First-principles data

Ag2AlBSe4 (I-4) by DFT (r2SCAN) => net magnetization 0.00 μB per atom
Os2B3 (P63/mmc) by DFT (r2SCAN) => net magnetization 0.00 μB per atom
RbCuZrTe3 (P21/m) by r2SCAN+rVV10 => net magnetization 0.00 μB per atom
Zr2N (P42/mnm) by r2SCAN+rVV10 => net magnetization 0.00 μB per atom